When a free-standing (001) slab of monoclinic (P21/c) Hf0.5Zr0.5O2 with 6 cation layers (ordered in alternate Hf and Zr planes, 1×2 simulation cell, zero adsorbate coverage) is calculated with HSE06 on r2SCAN+rVV10 geometries (remark: not checked against measurements; the k-mesh can miss a band edge), the electron affinity E_vac − E_C (bulk E_C, avg. of both faces) is 3.31 eV.

When a slab model of the orthorhombic Pca21 HfO2 (110) surface (free-standing, 8 cation layers) (polar axis ∥ c, double-sided H2O adsorption at 3 per 36 Å² per face) is calculated with one-shot HSE06 on r2SCAN+rVV10 orbitals and geometries (remark: not checked against measurements; sensitive to the arrangement of H; the k-mesh can miss a band edge), the electron affinity E_vac − E_C (bulk E_C, avg. of both faces) is 0.29 eV.

When an unsupported (110) nanosheet comprising 4 cationic layers of t-ZrO2 (P42/nmc) (indices for (a, b, c) = (3.6, 3.6, 5.2) Å, 2 H2O(ads) per 26 Å² on each side) is calculated with one-shot HSE06 on r2SCAN+rVV10 orbitals and geometries (remark: not checked against measurements; sensitive to the arrangement of H; the k-mesh can miss a band edge), the electron affinity E_vac − E_C (bulk E_C, avg. of both faces) is 0.91 eV.